Task: estimate the r²SCAN+rVV10 result for AgW2S4I (space group P2/c).
Answer: formation energy -0.7 eV per atom

Q: What does r²SCAN+U give for LaCu₃Ti₄O₁₂ (space group Im3̄)?
A: The formation energy is -2.7 eV per atom.

Task: estimate the r²SCAN result for Pd4S (space group C2/m).
Answer: formation energy -0.2 eV per atom
Experimentally, Pd4S (P-421c) has a formation enthalpy of -67 kJ/mol (298 K).

Task: estimate the r²SCAN+rVV10 result for CdPtO₂(OH)₂ (space group C2/c).
Answer: formation energy -1.0 eV per atom